Simulation summary

[PBEsol] zinc blende Si0.5Ge0.5(1 1 0) slab, H-terminated 5.9 Å slab: z_max − z_min of the non-H nuclei in the slab = 3.876 Å, minimum pair distance r_min (H atoms omitted) = 2.390 Å
[PBEsol] ordered InP0.5Sb0.5 (space group R3m), tin incorporated on the antimony sublattice, sublattice concentration 1/7: cell length a = 4.352 Å, unit cell dimension c = 21.79 Å, mean dopant-site bond length (CN = 4) = 2.737 Å, relative variation of the volume per atom = -0.225 %
[PBE] ordered Cd0.5Zn0.5Mo0.5W0.5O4 (space group P2) (remark: doubtful: it includes the strain energy of another functional's geometry): formation enthalpy = -1.8 eV/atom
[PBE] BiSi2TaO8(1 0 0) slab (space group I-4m2), 3.4 Å thin film: mean distance to the closest neighbouring atom = 1.722 Å, film thickness measured between the outermost atomic centers = 2.595 Å, closest atom–atom distance = 1.622 Å
[PBE] GeSi2 (space group P-1): cell length a = 3.940 Å, unit-cell parameter b = 6.813 Å, unit cell dimension c = 10.41 Å
[PBE] RbKRhF6 (space group F-43m), neutral rubidium vacancy, 36-atom cell, chemical potentials of the pure elements (remark: doubtful: it includes the strain energy of another functional's geometry): energy of formation = 5.7 eV
[PBEsol] MoB4(1 1 0) slab (space group Immm), 12.6 Å thin film: specific surface energy = 2.3 J m-2
[HSE06] ordered Hf0.5Zr0.5SSe (space group P3m1), arsenic incorporated on the sulfur sublattice (next to 3 Zr), sublattice concentration 1/8 (remark: doubtful): net μ_spin per cell = 0.000 Bohr magnetons, maximum spin magnetic moment on a single atom = 0.000 Bohr magnetons
[PBE0@PBE] vacancy-ordered double perovskite Cs2SnI6(1 1 1) slab, 7.0 Å thin film: electron affinity = 4.7 eV
[r2SCAN] ordered NbPSe0.25S0.75 (space group C2) (remark: doubtful: it includes the strain energy of another functional's geometry): mixing energy relative to NbPSe and NbPS in the Immm structure = 6.230 meV/atom
[optB88-vdW] TiAlC2 (space group R-3m), neutral aluminum-on-titanium antisite defect, supercell of 28 atoms: average DOS within approximately ±0.4 eV of the Fermi level = 0.442 states/eV per atom
[PBE] Mn3Co3Si2 (space group R-3m): formation enthalpy = -0.3 eV/atom
[PBEsol] ordered Sn0.25Si0.75 (space group Pmma): average DOS within approximately ±0.4 eV of the Fermi level = 0.149 states/eV per atom
[MACE-MPA-0+D3(BJ) (machine-learned potential)] ordered CdS0.8Se0.2 (space group R3m), neutral oxygen interstitial, 30-atom cell, chemical potentials of the pure elements: energy of formation = -0.3 eV
[LDA] TaWS4 (space group P-6m2): average DOS within approximately ±0.4 eV of the Fermi level = 0.337 states/eV per atom
[SevenNet-l3i5 (machine-learned potential)] PtNiAl2 (space group P4/mmm): average volume per atom = 13 Å³/atom